Simulation summary

PBE+D3(BJ)-ATM run on ordered InGa0.5Al0.5O3 in P-6m2, hexagonal finished: computed energy band gap = 1.75 eV
vdW-DF-cx run on Mn-Co-Ir compound MnCoIr in Imma, orthorhombic (remark: not the ground state) finished: computed energy band gap = 0.00 eV